{"compound": "glassy Zr2Al2O7", "system": "one N2 molecule, at one cell's bottleneck, in a ring of 3 Al, 2 Zr and 5 O atoms, centred 1.27 Å from the nearest atom of the undisturbed glass, closest contact N to O 2.07 Å, at the transition state", "method": "r²SCAN+rVV10", "remark": "a learned potential made the glass; bonds of the glass change; for the intact gas, which may also react with the glass; the gas is partly an ion, which semilocal DFT favours; one of the path's saddles is unconfirmed, so the barrier may be too low; a lower path may be missing", "highest harmonic frequency of the guest (host atoms fixed) [cm⁻¹]": 2240, "2nd highest harmonic frequency from the guest-only partial Hessian [cm⁻¹]": 410, "harmonic vibrational frequency of the guest's 3rd highest mode with the glass atoms frozen [cm⁻¹]": 380, "4th highest harmonic normal-mode frequency of the gas species with the glass network fixed [cm⁻¹]": 310, "5th highest harmonic normal-mode frequency of the gas species with the glass network fixed [cm⁻¹]": 250}
{"compound": "glassy Y2O3", "system": "one triplet O2 molecule, at one cell's lowest site, centred 1.03 Å from the nearest atom of the undisturbed glass, closest contact O to Y 2.47 Å, at rest", "method": "r²SCAN+rVV10", "remark": "a learned potential made the glass; bonds of the glass change; the search can miss sites where the gas takes an electron or reacts; the gas is partly an ion, which semilocal DFT favours; some of the gas's spin passes to the glass; another electronic state may be lower", "highest harmonic frequency of the guest (host atoms fixed) [cm⁻¹]": 1260, "2nd highest harmonic frequency from the guest-only partial Hessian [cm⁻¹]": 310, "harmonic vibrational frequency of the guest's 3rd highest mode with the glass atoms frozen [cm⁻¹]": 270, "4th highest harmonic normal-mode frequency of the gas species with the glass network fixed [cm⁻¹]": 180, "5th highest harmonic normal-mode frequency of the gas species with the glass network fixed [cm⁻¹]": 140, "6th highest harmonic normal-mode frequency of the gas species with the glass network fixed [cm⁻¹]": 100}
{"compound": "glassy Na2Si2O5", "system": "one N2 molecule, at one cell's bottleneck, in a ring of 4 Na, 3 Si and 7 O atoms, centred 1.28 Å from the nearest atom of the undisturbed glass, closest contact N to Na 2.48 Å, at the transition state", "method": "r²SCAN+rVV10", "remark": "a learned potential made the glass; bonds of the glass change; a lower path may be missing", "highest harmonic frequency of the guest (host atoms fixed) [cm⁻¹]": 2470, "2nd highest harmonic frequency from the guest-only partial Hessian [cm⁻¹]": 280, "harmonic vibrational frequency of the guest's 3rd highest mode with the glass atoms frozen [cm⁻¹]": 250, "4th highest harmonic normal-mode frequency of the gas species with the glass network fixed [cm⁻¹]": 210, "5th highest harmonic normal-mode frequency of the gas species with the glass network fixed [cm⁻¹]": 140}
{"compound": "a-SiOₓ (x = 1.75, Si40O70 model)", "system": "one NH3 molecule, at one cell's bottleneck, in a ring of 10 Si and 9 O atoms, centred 1.86 Å from the nearest atom of the undisturbed glass, closest contact H to O 2.09 Å, at the transition state", "method": "r²SCAN+rVV10", "remark": "the glass is a bond-switching model; a lower path may be missing", "7th highest harmonic normal-mode frequency of the gas species with the glass network fixed [cm⁻¹]": 700, "8th highest harmonic normal-mode frequency of the gas species with the glass network fixed [cm⁻¹]": 560, "9th highest harmonic normal-mode frequency of the gas species with the glass network fixed [cm⁻¹]": 340, "10th highest harmonic normal-mode frequency of the gas species with the glass network fixed [cm⁻¹]": 260, "11th highest harmonic normal-mode frequency of the gas species with the glass network fixed [cm⁻¹]": 210}